* V4AlC3 MAX phase (P63/mmc): G₀W₀@r2SCAN G0W0 quasiparticle lifetime of electrons 2 eV above the Fermi level 3.3 fs, electron inelastic mean free path λ at 2 eV in the G0W0 approximation 0.6 nm, electron inelastic mean free path λ at 5 eV in the G0W0 approximation 0.4 nm, G0W0 quasiparticle lifetime of holes 2 eV below the Fermi level 8.0 fs, inelastic mean free path (IMFP) of 2 eV holes from G₀W₀ 2.4 nm
* orthorhombic CoRuSc (Imma): DFT (PBEsol) volume 14.4 Å³/atom
* trigonal ordered CdTe$_{0.2}$Se$_{0.8}$ (P3m1): Boltzmann equation in r2SCAN+rVV10 off-diagonal share of the lattice thermal conductivity at room temperature from r2SCAN Boltzmann transport 5.55 %, lattice thermal conductivity anisotropy ratio κ$_{max}$/κ$_{min}$ at room temperature (BTE, r2SCAN) 1.33, 300 K lattice thermal conductivity (LTC) in the lowest-κ direction from r2SCAN Boltzmann transport calculations 2.50 W/(m·K), mean ratio of phonon line width to phonon frequency at room temperature (DFT-BTE, r2SCAN) 3.07 %, mean κ$_{lat}$ at room temperature obtained by solving the phonon Boltzmann equation with r2SCAN force constants 3.05 W/(m·K)
* cubic Co$_{2}$FeGa (Fm$\bar{3}$m): Meep, on r2SCAN wire-grid polarisation extinction ratio for 365 nm light 26.9 dB, TM transmittance of the wire-grid polarizer at 365 nm 67 %
* HoPtGe (Pnma): DFT (r2SCAN) r2SCAN electron-phonon resistivity at room temperature in the lowest-resistivity direction 23.74 μΩ·cm
* monoclinic O$_{7}$Sc$_{2}$Ti$_{2}$ (C2/m): DFT (r2SCAN) ε(0) 15.1
* orthorhombic SSi (Cmc2$_{1}$): r2SCAN+D4 E$_{form}$ -0.49 eV per atom
* orthorhombic BaO$_{4}$Tm$_{2}$ (Cmcm): Boltzmann equation in r2SCAN off-diagonal share of the lattice thermal conductivity at room temperature from r2SCAN Boltzmann transport 4.50 %, lattice thermal conductivity anisotropy ratio κ$_{max}$/κ$_{min}$ at room temperature (BTE, r2SCAN) 1.67, 300 K lattice thermal conductivity (LTC) in the lowest-κ direction from r2SCAN Boltzmann transport calculations 6.18 W/(m·K), mean ratio of phonon line width to phonon frequency at room temperature (DFT-BTE, r2SCAN) 2.27 %, mean κ$_{lat}$ at room temperature obtained by solving the phonon Boltzmann equation with r2SCAN force constants 7.65 W/(m·K), isotropically averaged lattice contribution to the thermal conductivity for a crystallite size of 20 nm at room temperature (DFT, r2SCAN) 3.45 W/(m·K)
* Sr2AuBi (Fm-3m): r2SCAN+rVV10 modulus of rigidity 24 GPa, Young's modulus (Y) 59 GPa
* monoclinic Mg$_{3}$O$_{6}$W (P2$_{1}$/c): DFT (r2SCAN) density 5.76 g cm⁻³, E$_{compound}$ − E$_{competing}$ phases 63 meV atom⁻¹, cohesive energy 5.73 eV per atom
* monoclinic Ba$_{6}$Ga$_{2}$O (P2$_{1}$/c): Boltzmann equation in r2SCAN (remark: without scattering by electrons or spins; metallic, and in good metals electrons carry most of the heat; the lattice part leaves out scattering by electrons, so may be too high) maximum-to-minimum directional phonon thermal conductivity ratio at room temperature from the r²SCAN functional 1.24, lattice thermal conductivity along the least conductive direction at room temperature (r2SCAN) 0.62 W/(m·K), mean κ$_{lat}$ at room temperature obtained by solving the phonon Boltzmann equation with r2SCAN force constants 0.70 W/(m·K)
* Ba5SnI5 (C2/m): DFT (r2SCAN) rms Fermi velocity 4.26 10⁵ m/s, ω$_{p}$ (E ∥ a) 1.75 eV, ħω_p,b 2.09 eV, plasma frequency along the c axis 1.72 eV